Computed values

Formula  Symmetry  Case  Method  Remark  Formation energy [eV]
Ga3Al3P5As  P2  neutral phosphorus-site vacancy (site 2 of 3), 24-atom supercell, elemental reference states  WC  -  3.54
Cd2SnBr6  C2/m  neutral tin-on-cadmium antisite defect, 36-atom supercell, elemental reference states  LDA  doubtful: it includes the strain energy of another functional's geometry  0.21
BaCrNiAs2  I-4m2  neutral chromium-site vacancy, 25-atom supercell, elemental reference states  PET-OMat-S (machine-learned potential)  -  0.37
NbMoSi  Pnma  neutral niobium-site vacancy, 24-atom supercell, elemental reference states  r2SCAN  -  2.95